Al2AgLiTe4 (space group No. 82) | HSEsol (remark: without LO-TO splitting) | ω_max(Γ) 338 cm⁻¹
Cu2Hg2CdTe5 (space group No. 160) | PET-OMAD-S (machine-learned potential) (remark: without LO-TO splitting) | ω_max(Γ) 170 cm⁻¹
Ca2Cd3Se4Te (space group Cm), +2.25% uniaxial strain along [100] | hybrid DFT (HSE06) (remark: without LO-TO splitting) | ω_max(Γ) 204 cm⁻¹
Sn2ZrCaO7 (space group No. 5), with the lattice vectors of CaZrTi2O7 | DFT (r2SCAN) (remark: without LO-TO splitting) | ω_max(Γ) 887 cm⁻¹
InLuB2O6 (space group No. 148) | MACE-MPA-0 (machine-learned potential) (remark: without LO-TO splitting) | ω_max(Γ) 1168 cm⁻¹
Cd3ZnSSe2Te (space group No. 8), +3% strain along the [010] axis, no transverse cell relaxation | DFT (PBEsol) (remark: without LO-TO splitting) | ω_max(Γ) 256 cm⁻¹
AuMgBa (space group No. 187) | PET-OMAD-S (machine-learned potential) (remark: without LO-TO splitting) | ω_max(Γ) 224 cm⁻¹
Mg4Se3O (space group No. 215), with the lattice vectors of Mg4Te3O | DFT (r2SCAN) (remark: without LO-TO splitting) | ω_max(Γ) 301 cm⁻¹
HgK2Te2 (space group No. 139) | PBEsol+D3(BJ) (remark: without LO-TO splitting) | ω_max(Γ) 215 cm⁻¹
HfSrO3 (space group No. 148), +2% biaxial (0001) strain at constant perpendicular cell length | DFT (r2SCAN) (remark: without LO-TO splitting) | ω_max(Γ) 634 cm⁻¹
Al4YAg (space group No. 71) | DFT (PBEsol) (remark: without LO-TO splitting) | ω_max(Γ) 336 cm⁻¹
ZnV4C2S (space group No. 187) | SevenNet-0 (machine-learned potential) (remark: without LO-TO splitting) | ω_max(Γ) 520 cm⁻¹